DFT results

Fe<sub>3</sub>AlN<sub>4</sub> (#160), neutral aluminum monovacancy (V<sub>Al</sub>), calculated in a cell of 32 atoms; PBEsol; density of states within about 0.4 eV of the Fermi level 0.671 states/eV per atom; spin polarisation near the Fermi level -0.66 %
Hf<sub>3</sub>N (#182); AM05; density of states within about 0.4 eV of the Fermi level 0.542 states/eV per atom
Ga<sub>2</sub>Al<sub>2</sub>N<sub>3</sub>P (#160), mercury dopant on an aluminum site (Hg<sub>Al</sub>) (3-fold site), on 1 of 8 sublattice sites; PBEsol; density of states within about 0.4 eV of the Fermi level 0.057 states/eV per atom
La2PtCu3Al4 (P-4m2), Si substituting for Al (site 2 of 3), 1 in 16; HSE06; density of states within about 0.4 eV of the Fermi level 0.509 states/eV per atom
Y<sub>2</sub>RhCoC (#123), neutral rhodium on the cobalt site (Rh<sub>Co</sub>), calculated in a cell of 30 atoms; r²SCAN+rVV10; density of states within about 0.4 eV of the Fermi level 0.573 states/eV per atom
LaYNi<sub>4</sub>Ga<sub>2</sub> (#187), copper dopant on a nickel site (Cu<sub>Ni</sub>) (next to 3 Ga, 1 La, 3 Ni and 3 Y), on 1 of 16 sublattice sites; HSE06; density of states within about 0.4 eV of the Fermi level 0.443 states/eV per atom
YCu<sub>3</sub>P<sub>2</sub> (#2), neutral interstitial copper (Cu<sub>i</sub>), calculated in a cell of 24 atoms; optPBE-vdW; density of states within about 0.4 eV of the Fermi level 0.249 states/eV per atom
Co<sub>2</sub>PtCu<sub>4</sub>Al<sub>3</sub> (#156); r²SCAN+rVV10; density of states within about 0.4 eV of the Fermi level 0.471 states/eV per atom; spin polarisation near the Fermi level -23.97 %; largest spin moment on one atom 1.830 μB
ZrTiF6 (R-3m), Hf substituting for Zr, 1 in 4; PBEsol; density of states within about 0.4 eV of the Fermi level 0.466 states/eV per atom; net spin moment of the cell 0.000 μB; largest spin moment on one atom 1.216 μB
TiSn<sub>2</sub> (#70), neutral tin monovacancy (V<sub>Sn</sub>) (4-fold site), calculated in a cell of 36 atoms; r²SCAN; density of states within about 0.4 eV of the Fermi level 0.698 states/eV per atom
Ba5InGa2 (I4/mcm), neutral Ga-on-In antisite, 32-atom cell; HSE06; density of states within about 0.4 eV of the Fermi level 0.861 states/eV per atom
Ru<sub>4</sub>Pt (#194), gold dopant on a platinum site (Au<sub>Pt</sub>), 25% Au substitution; HSE06; density of states within about 0.4 eV of the Fermi level 0.723 states/eV per atom
SrAg4 (I4/mmm), neutral Ag vacancy (8-fold site), 25-atom cell; HSE06; density of states within about 0.4 eV of the Fermi level 0.299 states/eV per atom
In<sub>4</sub>Al<sub>2</sub>N<sub>5</sub>As (#8), silicon dopant on an aluminum site (Si<sub>Al</sub>) (4-fold site), on 1 of 6 sublattice sites; r²SCAN; density of states within about 0.4 eV of the Fermi level 0.098 states/eV per atom
Ti<sub>2</sub>TaMoSi<sub>4</sub> (#25); MS2; density of states within about 0.4 eV of the Fermi level 0.502 states/eV per atom
HfSnS<sub>2</sub>Te<sub>2</sub> (#156), neutral sulfur monovacancy (V<sub>S</sub>) (site 1 of 4), calculated in a cell of 36 atoms; HISS; density of states within about 0.4 eV of the Fermi level 0.305 states/eV per atom